Computed values

diamond cubic Si in Fd-3m, cubic, F_i-Pt_Si pair, charge 0, spin 1/2, about Cs symmetry, nucleus: Pt with 4 Si at 2.25 to 2.35 Å, part of the defect and with the most spin by r²SCAN on HSE06 geometries (remark: sensitive to the k-mesh) => net spin within the atom's Voronoi cell 0.188 electrons
monoclinic HfO2, N_O-Al_Hf pair, charge +3, spin 1/2, on the O site with 3 Hf at a mean 2.08 Å, about C1 symmetry, nucleus: Hf with 6 O at 2.00 to 2.24 Å and 1 N at 2.84 Å, 2.84 Å from the atom with the most spin by r²SCAN on HSE06 geometries => net spin within the atom's Voronoi cell 0.013 electrons
Si2N2O in Cmc2_1, orthorhombic, Cu_Si, charge +1, spin 2, about C1 symmetry, nucleus: Cu with 1 O at 1.78 Å and 3 N at 1.85 to 1.97 Å, part of the defect and with the most spin by HSE06 hybrid DFT => net spin within the atom's Voronoi cell 0.879 electrons, net s-electron spin within the atom's projector augmented-wave sphere -0.006 electrons, p-projected spin magnetization within the atom's PAW sphere 0.002 electrons, integrated d spin density inside the atomic PAW sphere 0.887 electrons
baddeleyite (ZrO2), Cl_O, charge +2, spin 1/2, on the O site with 3 Zr at a mean 2.09 Å, about C1 symmetry, nucleus: Zr with 6 O at 2.02 to 2.33 Å and 1 Cl at 2.45 Å, 2.33 Å from the atom with the most spin by r²SCAN on HSE06 geometries (remark: this charge is never the stable one) => net spin within the atom's Voronoi cell -0.004 electrons